Calculations on Nb2Zr2Ba3KO12 (space group P-4m2, #115) with r²SCAN yield a shear modulus G of 101 GPa and a Young's modulus of 255 GPa.

Calculations on GaBe2CuTe4 (space group I-4, #82) with r²SCAN yield a mass per unit volume of 5.53 g/cm^3, a decomposition energy ΔE_d (compound minus competing phases) of 14 meV/atom and a cohesive energy per atom of 3.32 eV atom⁻¹.